compound; case; functional; remark; C_Q(¹⁷O) [MHz]
amorphous InGaZnO4; "O atom (bonded to 1 In, 1 Ga and 1 Zn; to 1 In, 1 Ga and 2 Zn without the defect; 3.61 Å from the defect) at an O vacancy holding two H (charge 0; as one H on metal and a hydroxyl; the missing O was bonded to 3 In; nearest metals In at 2.0 Å, In at 2.1 Å, In at 2.3 Å, Zn at 3.0 Å and Zn at 3.2 Å)"; HSE06 on r2SCAN geometries; "such values missed their lab check; a learned potential made the glass; it may ionize in a larger cell; includes a lasting rearrangement of the glass"; 5.99
amorphous indium-gallium oxide (1:1 In:Ga); "O atom (bonded to 1 In and 2 Ga; to 3 Ga without the defect; 3.95 Å from the defect) at interstitial H (charge -1; as H on metal; nearest metals Ga at 1.8 Å, In at 2.0 Å, In at 2.7 Å, In at 3.1 Å and In at 3.4 Å)"; HSE06 on r2SCAN geometries; "such values missed their lab check; a learned potential made the glass; usually not the lowest form at this charge; includes a lasting rearrangement of the glass; the sign means little, as η is near 1"; 4.77